Simulation summary

Calculations on Li_Zr in a-Ru50Zr50 (unweighted average over sites) with RPBE on r2SCAN geometries (remark: the same calculation in r2SCAN missed its lab check; a learned potential made the glass; some hops end in hardly any well; only 1 site gave a value; sites were chosen for an easy hop of the host's atom) yield an E_a(vacancy hop) − E_a(Zr self-hop), from barrier difference minus vacancy binding of -0.14 eV.